First-principles data

formula; space group; method; remark; theoretical Eg [eV]; expt.
HfPr₃Sb₅; P6₃/mcm, No. 193; DFT-HSE06; 4f levels left out; 0.0; -
RbKHfTaON3; R3m; DFT-HSE06; -; 2.3; -
TaSb; P-6m2, No. 187; DFT-r2SCAN; -; 0.0; -
Zn3Si2P6H4; I-42d; r2SCANh; -; 2.8; -
zinc-blende beryllium monosulfide; -; DD-RSH-CAM; -; 4.7; band gap 5.5 eV
ordered Mg₀.₅Zn₀.₅Sb₂; Pc, No. 7; DFT-HSE06; -; 1.3; -
Zn₂CaBa₂As₂F₄; I4/mmm, No. 139; DFT-HSE06; -; 1.3; -
calcium monoselenide; P6₃/mmc, No. 194; DFT-HSE06; -; 3.2; CaSe (NaCl type, Fm-3m): band gap 3.85 eV (single crystal, 2 K, indirect, X conduction band to Gamma valence band)
Ba4Ir3O10; Cmce; DFT-r2SCAN; -; 0.0; -
CuHgZnGaTe4; I-4; DFT-HSE06; -; 1.0; -
VAlBe₂O₆; Cm, No. 8; DFT-r2SCAN; -; 0.7; -
Os3AgB2; P-6m2; r2SCAN+rVV10; -; 0.0; -
Li2BeGeS4; I-4; DD-r2SCANH with spin-orbit coupling; -; 4.6; -
Fe2Co2NiAl; P-3m1; DFT-r2SCAN; -; 0.0; -
AlZnCdCuTe₄; I-4, No. 82; an optimally tuned hybrid with spin-orbit coupling; -; 2.2; -
Cs2InGaTe4; Cc; r2SCAN+rVV10; -; 1.8; -
Zn2BeFeSi2O8; R3; r2SCAN+U; -; 2.6; -
CuCO₂BF₄; C2, No. 5; r2SCAN+U+rVV10; -; 3.3; -
Rh₅Ge₃; Pbam, No. 55; DFT-r2SCAN; -; 0.0; band gap 0 eV (a metal, no gap)
Pt₂SeI₂; I4₁/amd, No. 141; DFT-HSE06; -; 1.9; -
nickel monophosphide; Pbca, No. 61; DFT-r2SCAN; -; 0.0; -
CuB₆Se₂; Aea2, No. 41; DFT-HSE06; -; 1.6; -
Bi₂BaO₆; P-31m, No. 162; DFT-HSE06; -; 2.8; band gap 1.93 eV (PbSb2O6 type)
Si₃B₃O₉N; R32, No. 155; DFT-r2SCAN; -; 6.3; -